{"compound": "wurtzite GaN", "space_group": "P63mc", "system": "Cr on Ga's site, net spin 3 μB at charge 0 and 4 μB at charge -1", "method": "DD-r²SCAN", "transition level above valence band (0/-1) [eV]": 3.24, "transition level below conduction band (0/-1) [eV]": 0.45}